Formula	Space group	Theory	per-axis rms displacement of Rb atoms from equilibrium at 298 K [Å]	per-axis rms displacement of Na atoms from equilibrium at 298 K [Å]	per-axis rms displacement of Be atoms from equilibrium at 298 K [Å]	per-axis rms displacement of O atoms from equilibrium at 298 K [Å]
RbNa₅Be₈O₁₁	P-1, No. 2	r²SCAN	0.117	0.138	0.087	0.094